First-principles data

At the DFT-PBEsol level, SrCaLi2P2 (No. 164) shows an εs of 27.3.
According to r2SCAN+D3(BJ), NaLiCuPS4 (No. 82) has an εs of 8.2.
According to DFT-PBEsol, Na2LaBiTe3S (No. 6) has an εs of 22.9.
According to DFT-PBEsol, SrTiN2 (No. 122) has an εs of 17.9.
At the DFT-PBEsol level, Cs3Au2Cl (No. 123) shows an εs of 9.1.
At the DFT-r2SCAN level, BeZn3O4 (No. 115) shows an εs of 9.3.
At the DFT-PBEsol level, InAl4SbAs4 (No. 44) (+1% biaxial strain parallel to (001)) (remark: doubtful) shows an εs of 13.3.
At the DFT-r2SCAN level, BaCaOS (No. 186) shows an εs of 9.5.
According to DFT-r2SCAN, CsHF (No. 12) (at 4.5 GPa) has an εs of 5.3.
At the r2SCAN+D3(BJ)-ATM level, Ba2CaF6 (Immm) shows an εs of 8.5.
At the DFT-PBEsol level, Ba2BiSbO6 (C2/m) (+2% uniaxial strain along [100]) shows an εs of 32.7.
At the DFT-PBEsol level, Ga2TeS2 (No. 109) shows an εs of 9.6.
According to DFT-PBEsol, cesium hydrosulfide (CsHS) (No. 11) has an εs of 10.7.
According to DFT-PBEsol, MgCdZnMoO6 (No. 146) has an εs of 25.8.
According to r2SCAN+D4, RbMgH2F (P4/mmm) has an εs of 7.9.
At the DFT-PBEsol level, Ga5AlN6 (No. 65) (+2% biaxial strain parallel to (001)) (remark: doubtful) shows an εs of 84.0.
At the DFT-PBEsol level, Li2HgSe2 (I4/mmm) (remark: doubtful) shows an εs of 11.4.
At the DFT-PBEsol level, Ba3P2O8 (R-3m) (+6.75% shear strain between [1-100] and [11-20]) shows an εs of 15.3.
According to DFT-PBEsol, Y2OSeF2 (No. 166) has an εs of 14.9.
According to PBEsol+U, hexagonal delafossite ScCuO2 has an εs of 12.5.
According to DFT-r2SCAN, CsNaSe (No. 129) (in the unit cell of RbNaSe) has an εs of 7.3.
At the r2SCAN+D3(BJ)-ATM level, Sr2InNbO6 (No. 225) shows an εs of 103.8. When Sr2InNbO6 (phase not stated) is measured, the static permittivity is 26 (ceramic, microwave frequency).
According to DFT-r2SCAN, RbCdSbBr3Cl3 (No. 1) has an εs of 12.1.
At the DFT-PBEsol level, Li2ZnSnSe2Te2 (No. 5) (in the unit cell of Li2CdSnSe2Te2) (remark: doubtful) shows an εs of 11.3.